First-principles data

[RPBE//rev-vdW-DF2] the reaction Al(CH3CH(CH2)CH3)Br* → AlBr* + CH3CH(CH2)CH3* on Al-terminated Al3Ta(110): forward barrier E_a,fwd, referenced to the adsorbed reactant = 1.09 eV
[transition-state theory on optB88-vdW//r²SCAN+rVV10] a-HfO₂ (6.7 OH/nm²), reaction O-H* + HfCp2Me2 → O-Hf(C5H5)Me2* + CpH (HfCp2Me2 = bis(cyclopentadienyl)dimethylhafnium), 1.19 nm² cell, gas at 10 Pa (remark: r2SCAN+rVV10 missed its lab check on sticking probabilities; one patch of a glass that a learned potential made; with estimated vibrations): log k (base 10, k in s⁻¹) for the surface reaction from the adsorbed state at 250 °C = -0.6